DFT results

RPBE on rescaled rev-vdW-DF2 geometries run on Ni/Si-terminated NiSi(111) with one Si atom 4.9 Å below the surface replaced by Mo, axes b < a < c (remark: the same calculation in rev-vdW-DF2 missed its lab check on pure metals) finished: substitution energy (Mo taken from solid Mo, Si returned to solid Si) = 2.53 eV
ωB97M(2) with measured sublimation enthalpies run on reaction 1/2 [IrCl3]2(g) + 3 HCOOH(g) → Ir(s) + 3 CO2(g) + 3/2 H2(g) + 3 HCl(g) (remark: the same calculation in ωB97M-V missed its lab check) finished: reaction enthalpy at 298 K = -2.37 eV
r2SCAN-D4//ωB97X-D3(BJ) run on reaction VO₂(g) + e⁻ → VO⁺(g) + O⁻(g) + e⁻ (remark: not checked against measurements) finished: thermochemical threshold energy at 0 K = 11.92 eV
GGA-PBEsol run on uncovered (0001) face of ruthenium, band of the in-plane vibration of H bonded to three Ru (the higher in wavenumber of 2 such; one mode per cell) at the reacting site after the step aniline → NHPh* + H* (aniline dissociates at a bond to H), 1.0 nm² cell (remark: not checked against measurements; the product may have lower forms) finished: infrared intensity (per cell, field normal to the surface) = 0.1 km/mol
dielectric-dependent range-separated hybrid r2SCAN run on Co_Mo-V_S defect pair in a free-standing 2H-MoS₂ monolayer (remark: a charge is only barely stable; such values missed their lab check) finished: transition level above valence band (-1/-2) = 2.75 eV, transition level below conduction band (-1/-2) = 0.01 eV, transition level relative to the vacuum level (-1/-2) = -3.91 eV
ωB97M-V/C-PCM//B3LYP-D4 run on splitting of the silicon model compound SiH₂(OH)-SiH₂SiH₃ at the Si-Si bond by the F⁻ anion in water, 3 further explicit waters, etchant at 1 mol/L, associative path (remark: this method missed its lab check) finished: Gibbs energy barrier at 25 °C (largest rise from the reactants or any minimum reached first) = 41.3 kJ/mol, log10 of the Eyring rate per bond in s⁻¹ (25 °C, 1 mol/L of etchant) = 5.5
HSE06 run on monoclinic Ga₂O₃, copper substituting for gallium (CuGa), charge 0, spin 1, on the Ga site with 6 O at a mean 2.00 Å, about Cs symmetry, nucleus: O with 3 Ga at 1.87 to 2.07 Å and 1 Cu at 2.05 Å, 2.05 Å from the atom with the most spin, mean of 2 alike finished: principal ¹⁷O hyperfine value (smallest in size) = -13.2 MHz, principal ¹⁷O hyperfine value (middle in size) = -13.2 MHz, principal ¹⁷O hyperfine value (largest in size) = -46.3 MHz, core-polarization part of the isotropic ¹⁷O hyperfine coupling = 8.74 MHz
r2SCAN+rVV10 run on fluorine-doped silicate glass (SiOF) with 7 at% F (Si₃₆F₈O₆₈ supercell), one Xe atom, at one cell's bottleneck, in a ring of 11 Si and 11 O atoms, centred 2.09 Å from the nearest atom of the undisturbed glass, closest contact Xe to O 2.99 Å (remark: not checked against measurements; the glass is a bond-switching model) finished: barrier to permeation (highest point of the easiest path through the glass, relative to the free gas) = 1.42 eV, barrier to diffusion (highest point of the easiest path through the glass, relative to the lowest site) = 1.66 eV, zero-point correction to the barrier to permeation = 0.01 eV
ωB97X-D3(BJ) run on gaseous ZnEt(vinyl)⁺, doublet, cation of: ethyl(vinyl)zinc finished: zero-point energy = 2.821 eV
r2SCAN+rVV10 run on Si(001)-(2×1):H, reaction GeCl2(g) + H* → GeHCl2* (insertion in a surface bond) at a surface Ge atom next to Si, 2.36 nm² cell finished: length of the new Ge-Ge bond in the product = 2.42 Å, length of the new Ge-H bond in the product = 1.53 Å
r2SCAN+rVV10 run on free-standing 2H-WS₂ monolayer with Ge at the W site (remark: not checked against measurements) finished: formation energy when neutral (from diamond-structure Ge and bcc W) = 5.38 eV
binary-encounter-Bethe (BEB) theory on Hartree-Fock orbitals with an ωB97M-V threshold run on gaseous GaCl(OEt), name: chloro(ethoxo)gallium (remark: not checked against measurements) finished: peak total electron-impact ionization cross section = 12.5 Å², electron energy at the peak of the ionization cross section = 78 eV
HSE06-D3(BJ)//r2SCAN+rVV10 with a ωB97M-V cluster correction run on α-cristobalite SiO₂ cut along the (101) plane and hydroxylated to 4.9 Q³ Si–OH groups per nm², etch step (*O)3Sn(OH) + HF(g) → (*O)3SnF + H2O(g) (HF replacing OH; Sn in place of the reacting Si atom), 1.63 nm² cell (remark: r2SCAN+rVV10 missed its lab check on barriers; a higher saddle may lie on the way; the saddle covers only a later part of the step) finished: activation barrier (from the start of the path) = 0.26 eV, transition-state energy (relative to the separated reactants) = -0.70 eV, overall barrier (largest rise from any state to a later one, desorption included) = 0.85 eV
r2SCAN+rVV10 run on CO2 adsorbed on Si(100)-(2×1), with one OH and one H on each dimer, and every OH on the same side of the row, coverage 0.85 per nm², intact (remark: at best metastable, as a reacted form is lower in r2SCAN+rVV10) finished: deformation energy of the surface = 0.06 eV, deformation energy of the adsorbate = 0.01 eV, interaction energy of the deformed adsorbate and surface = -0.38 eV, nonlocal dispersion term of the adsorption energy = -0.13 eV, zero-point energy change on adsorption = 0.02 eV, highest harmonic wavenumber of the adsorbate = 2408 cm-1
r²SCAN run on wurtzite AlN (P6₃mc), oxygen substituting for nitrogen (ON), charge -1, O relaxed off the site finished: displacement of O from the lattice site = 0.89 Å
rev-vdW-DF2 run on surface reaction CH₃CHCH₂(a) → CH₃CHCH(a) + H(a) on the N termination of ε-TaN(101̄1) finished: C-H distance in the transition state (breaking bond) = 1.36 Å, magnitude of the transition state's imaginary frequency (rigid slab) = 483 cm-1, net Bader charge on the adsorbate in the transition state = -0.87 e, zero-point correction to the forward barrier = -0.12 eV